Computed values

At the GGA-PBEsol level, SnSi5 (space group P21/m) shows a volume per atom of 22.1 Å³ per atom.

At the optB88-vdW level, FeCoSi4 (space group R-3m, no. 166) (at 15 GPa) shows a volume per atom of 12.1 Å³ per atom.